How well do first-principles methods describe ZrNI (Pmmn)?

Density
- calculated, GGA-PBE: 4.68 g/cm³
- lab: 5.31 g/cm³ (FeOCl type, X-ray density, X-ray powder diffraction)